Simulation summary

Task: estimate the r²SCAN+U result for As2MnO8Zr in I-4m2 (for T = 300 K).
Answer: lattice thermal conductivity 6.9 W/(m K), isotopically pure lattice thermal conductivity 6.9 W/(m K), lattice thermal conductivity in 100 nm grains 5.0 W/(m K), lattice thermal diffusivity 2.7 mm²/s, isochoric heat capacity 2.57 MJ/(m³ K) and heat capacity weighted anharmonic linewidth percent of frequency 1.7

Task: estimate the HSE06 with spin–orbit coupling result for p-type carriers in beryllium difluoride in P6222 (remark: The holes are so heavy that they may hop rather than move in bands, which the calculation assumes).
Answer: Seebeck coefficient at 900 K (doping 1e+18 per cm³) 915 μV/K, Seebeck coefficient at 900 K (doping 1e+19 per cm³) 717 μV/K, Seebeck coefficient at 900 K (doping 1e+20 per cm³) 519 μV/K and Seebeck coefficient at 900 K (doping 1e+21 per cm³) 320 μV/K

Task: estimate the r²SCAN and PBEsol+U result for 12R-Ba4O12Ru3Zr.
Answer: strongest infrared line 500 cm-1, strongest infrared line's intensity 15494 km/mol and total infrared intensity 51675 km/mol

Task: estimate the r²SCAN+rVV10 result for As2OS2 in P1 (for T = 300 K).
Answer: median free path (heat carriers) 12 nm, median speed (heat carriers) 1.9 km/s and median lifetime (heat carriers) 6.4 ps

Task: estimate the HSE06 with spin–orbit coupling result for n-type carriers in AlB3O7Sr in Cmme.
Answer: Seebeck coefficient at 600 K (doping 1e+18 per cm³) -549 μV/K, Seebeck coefficient at 600 K (doping 1e+19 per cm³) -352 μV/K, Seebeck coefficient at 600 K (doping 1e+20 per cm³) -170 μV/K and Seebeck coefficient at 600 K (doping 1e+21 per cm³) -58 μV/K

Task: estimate the r²SCAN with spin–orbit coupling result for bismuth sulphide in R-3c (remark: The undoped crystal's own electrons and holes change the coefficient by 10 μV/K or more up to 10¹⁸ per cm³ at 600 K and up to 10¹⁹ at 900 K, and the second set's often at heavier doping and lower temperature too. Those values hang on the gap, and on giving electrons and holes the same relaxation time. r2SCAN usually makes a gap too narrow. HSE06 gives these bands a gap of 0.86 eV).
Answer: undoped carriers of each sign (600 K) 1.6e+17 per cm³ and undoped carriers of each sign (900 K) 2.6e+18 per cm³

Q: What does DFT-r2SCAN give for BaNi2P4 in Immm?
A: The percent change of axes for 1 percent of volume (a) is 0.37, the percent change of axes for 1 percent of volume (b) is 0.32 and the percent change of axes for 1 percent of volume (c) is 0.31.

Task: estimate the DFT-r2SCAN result for lithium hexahydridoplatinate(IV) in Fm-3m.
Answer: strongest infrared line 1888 cm-1, strongest infrared line's intensity 3994 km/mol, total infrared intensity 5308 km/mol and highest polar longitudinal frequency 1950 cm-1

Task: estimate the HSE06 with spin–orbit coupling result for Ag2CuAsSe4 in I-4.
Answer: undoped carriers of each sign (300 K) 9.3e+14 per cm³, undoped carriers of each sign (600 K) 1.9e+17 per cm³ and undoped carriers of each sign (900 K) 2.2e+18 per cm³

Task: estimate the r²SCAN+rVV10 result for Ga2S3 in R-3m (remark: has imaginary modes).
Answer: most imaginary phonon frequency -175 cm-1, highest phonon frequency 360 cm-1 and highest longitudinal phonon frequency at gamma 351 cm-1
Experimentally, Ga2S3 (γ, F-43m) has a zone-centre LO phonon of 10.8 THz, or 360 cm⁻¹ (298 K, infrared reflectivity).

Q: What does r²SCAN+rVV10 give for LiSO3F in C2/m?
A: The vibrational free energy (50 K) is 92 meV/atom, the vibrational free energy (100 K) is 89 meV/atom, the vibrational free energy (200 K) is 78 meV/atom, the vibrational free energy (298 K) is 61 meV/atom, the vibrational free energy (600 K) is -22 meV/atom and the vibrational free energy (1000 K) is -184 meV/atom.

Task: estimate the DFT-HSE06 result for p-type carriers in CHoRh3 in Pm-3m.
Answer: Seebeck coefficient at 900 K (doping 1e+18 per cm³) 37 μV/K, Seebeck coefficient at 900 K (doping 1e+19 per cm³) 37 μV/K, Seebeck coefficient at 900 K (doping 1e+20 per cm³) 46 μV/K and Seebeck coefficient at 900 K (doping 1e+21 per cm³) 117 μV/K

Q: What does DFT-r2SCAN give for Be2P4SiSn in I-4?
A: The nearest neighbours (Be–P) is 2.17 Å, the nearest neighbours (Si–P) is 2.27 Å and the nearest neighbours (Sn–P) is 2.49 Å.

Q: What does DFT-r2SCAN give for CsO8P2Sb in P-3 (for T = 300 K)?
A: The median free path (heat carriers) is 9.7 nm, the median speed (heat carriers) is 2.4 km/s and the median lifetime (heat carriers) is 4.9 ps.

Q: What does DFT-r2SCAN give for CaO4Y2 in Cmcm?
A: The electronic permittivity is 3.84, the ionic permittivity is 22.8, the refractive index is 1.96, the birefringence is 0.087, the reflectance below the gap is 0.105 and the electronic polarisability is 11.5 Å³ per formula unit.

Task: estimate the HSE06 with spin–orbit coupling result for GeHgTe in P3m1.
Answer: undoped conductivity over relaxation time (a, 300 K) 280 ×10¹⁸ per Ω m s, undoped conductivity over relaxation time (a, 600 K) 280 ×10¹⁸ per Ω m s, undoped conductivity over relaxation time (a, 900 K) 280 ×10¹⁸ per Ω m s, undoped conductivity over relaxation time (c, 300 K) 370 ×10¹⁸ per Ω m s, undoped conductivity over relaxation time (c, 600 K) 370 ×10¹⁸ per Ω m s and undoped conductivity over relaxation time (c, 900 K) 370 ×10¹⁸ per Ω m s